Computed values

- CH3OH adsorbed on Ru(0001) with a precoverage of 9.8 CO nm⁻², supercell area of 1.02 nm²: rev-vdW-DF2 shortest bond from adsorbate O to surface Ru 2.22 Å, longest C-H bond length within the adsorbate 1.10 Å, C-O bond length within the adsorbate 1.45 Å, O-H bond length within the adsorbate 0.98 Å